Computed values

When BiIrS (P213) is calculated with derived from AMSET without the carriers' screening of phonons (r²SCAN's bands fitted to HSE06's, with spin-orbit coupling), and from the phonons' Boltzmann equation (r²SCAN+rVV10), the maximum n-type thermoelectric figure of merit at 600 K (κ_L scaled from 300 K) is 0.37.

When CuHg2AlS4 (I-4) is calculated with derived from AMSET without the carriers' screening of phonons (r²SCAN's bands fitted to HSE06's, with spin-orbit coupling), and from the phonons' Boltzmann equation (r²SCAN), the maximum n-type thermoelectric figure of merit at 600 K (κ_L scaled from 300 K) is 0.379.

When BeZnSi2As4 (I-4) is calculated with derived from AMSET without the carriers' screening of phonons (r²SCAN's bands fitted to HSE06's, with spin-orbit coupling), and from the phonons' Boltzmann equation (r²SCAN), the maximum n-type thermoelectric figure of merit at 600 K (κ_L scaled from 300 K) is 0.182.

We ran derived from AMSET without the carriers' screening of phonons (r²SCAN's bands fitted to HSE06's, with spin-orbit coupling), and from the phonons' Boltzmann equation (r²SCAN) on Ag2MgGeS4 (P-42m) and found that its maximum n-type thermoelectric figure of merit at 600 K (κ_L scaled from 300 K) is 0.383.

When BiGa2S4 (P4/nnc) is calculated with derived from AMSET without the carriers' screening of phonons (r²SCAN's bands fitted to HSE06's, with spin-orbit coupling), and from the phonons' Boltzmann equation (r²SCAN), the maximum n-type thermoelectric figure of merit at 600 K (κ_L scaled from 300 K) is 0.029.

When YAgTe2 (P-421m) is calculated with derived from AMSET without the carriers' screening of phonons (r²SCAN's bands fitted to HSE06's, with spin-orbit coupling), and from the phonons' Boltzmann equation (r²SCAN+rVV10), the maximum n-type thermoelectric figure of merit at 600 K (κ_L scaled from 300 K) is 0.83.

When NaLuTe2 (R-3m) is calculated with derived from AMSET without the carriers' screening of phonons (r²SCAN's bands fitted to HSE06's, with spin-orbit coupling), and from the phonons' Boltzmann equation (r²SCAN+rVV10), the maximum n-type thermoelectric figure of merit at 600 K (κ_L scaled from 300 K) is 0.491.

We ran derived from AMSET without the carriers' screening of phonons (r²SCAN's bands fitted to HSE06's, with spin-orbit coupling), and from the phonons' Boltzmann equation (r²SCAN) on Ge3P4 (P-43m) and found that its maximum n-type thermoelectric figure of merit at 600 K (κ_L scaled from 300 K) is 0.216.

We ran derived from AMSET without the carriers' screening of phonons (r²SCAN's bands fitted to HSE06's, with spin-orbit coupling), and from the phonons' Boltzmann equation (r²SCAN) on monticellite (CaMgSiO4) (Pnma) and found that its maximum n-type thermoelectric figure of merit at 600 K (κ_L scaled from 300 K) is 0.0238.

When cinnabar-type HgSe (P3221) is calculated with derived from AMSET without the carriers' screening of phonons (r²SCAN's bands fitted to HSE06's, with spin-orbit coupling), and from the phonons' Boltzmann equation (r²SCAN+rVV10), the maximum n-type thermoelectric figure of merit at 600 K (κ_L scaled from 300 K) is 0.677.

We ran derived from AMSET without the carriers' screening of phonons (r²SCAN's bands fitted to HSE06's, with spin-orbit coupling), and from the phonons' Boltzmann equation (r²SCAN+rVV10) on Cu2GaAlSe4 (I-4) and found that its maximum n-type thermoelectric figure of merit at 600 K (κ_L scaled from 300 K) is 0.12.

We ran derived from AMSET without the carriers' screening of phonons (r²SCAN's bands fitted to HSE06's, with spin-orbit coupling), and from the phonons' Boltzmann equation (r²SCAN+rVV10) on Mg3In2Se6 (R3) and found that its maximum n-type thermoelectric figure of merit at 600 K (κ_L scaled from 300 K) is 0.104.

When kesterite Ag2ZnGeS4 is calculated with derived from AMSET without the carriers' screening of phonons (r²SCAN's bands fitted to HSE06's, with spin-orbit coupling), and from the phonons' Boltzmann equation (r²SCAN), the maximum n-type thermoelectric figure of merit at 600 K (κ_L scaled from 300 K) is 0.51.

We ran derived from AMSET without the carriers' screening of phonons (r²SCAN's bands fitted to HSE06's, with spin-orbit coupling), and from the phonons' Boltzmann equation (r²SCAN+rVV10) on YScSe3 (Cmcm) and found that its maximum n-type thermoelectric figure of merit at 600 K (κ_L scaled from 300 K) is 0.21.

We ran derived from AMSET without the carriers' screening of phonons (r²SCAN's bands fitted to HSE06's, with spin-orbit coupling), and from the phonons' Boltzmann equation (r²SCAN) on Li2SiSe3 (Cmc21) and found that its maximum n-type thermoelectric figure of merit at 600 K (κ_L scaled from 300 K) is 0.231.

When Cu2ZnSnS4 (I-4) is calculated with derived from AMSET without the carriers' screening of phonons (r²SCAN's bands fitted to HSE06's, with spin-orbit coupling), and from the phonons' Boltzmann equation (r²SCAN), the maximum n-type thermoelectric figure of merit at 600 K (κ_L scaled from 300 K) is 0.102.